Within DFT-r2SCAN, Ce₂O₅S₂Ti₂ (I4/mmm) is found to have a ΔHf of -3.17 eV/atom. Pt₂Se₃ (R3̄m) was studied in r²SCAN+rVV10, where its ΔHf equals -0.40 eV/atom.